Formula	Symmetry	System	Method	Remark	Average distance d_avg from Fe to the 8 nearest atoms [Å]
V2FeRu	Pmmm	3 + 3 superlattice	DFT-PBEsol	-	2.483
MnVFeSi	Pmm2, orthorhombic	4 + 4 superlattice	DFT-PBEsol	doubtful	2.452